Computed values

Ir2 La2 Si1 [C2/c] was studied in r2SCAN, where its elastic shear modulus equals 31 GPa and its modulus of elasticity equals 86 GPa.

Within r2SCAN, Ag6 Al3 Mg1 [P2_1/m] is found to have an average vacancy-set energy of 0.34 eV.

Within r2SCAN, Ni2 Pr1 Si2 [I4/mmm] (remark: 4f moments left out) is found to have a magnetic moment per atom of 0.00 μ_B/atom.

Al32O [P-43m] (no spin) was studied in r2SCAN, where its cell volume per atom equals 15.7 A^3/atom.

SrMg2Bi2 [P-3m1] was studied in r2SCAN+rVV10, where its lowest antisite pair formation energy equals 2.21 eV.

Mg5CdS6 [C2/m] was studied in r2SCAN, where its magnetic moment per atom equals 0.00 μ_B/atom.

HgO [P3221] was studied in r2SCAN+rVV10, where its E_f equals -0.45 eV atom⁻¹. Experimentally, HgO (P3221) has a formation enthalpy of -21.4 kcal/mol, or -0.464 eV/atom (hexagonal, 298 K).

Within r2SCAN, tetragonal Heusler Rh2FeSn is found to have a cell volume per atom of 14.9 A^3/atom.

Within r2SCAN, Al2 Mg1 N4 Sn1 [Pmn2_1] is found to have a magnetic moment per atom of 0.00 μ_B/atom.

Within r2SCAN, Nb2 Pd1 [Fmmm] is found to have a magnetic moment per atom of 0.00 μ_B/atom.

Nb1 Ta3 [Fm-3m] was studied in r2SCAN, where its magnetic moment per atom equals 0.00 μ_B/atom.

As1 Ge1 W1 [C2/m] was studied in r2SCAN, where its magnetic moment per atom equals 0.00 μ_B/atom.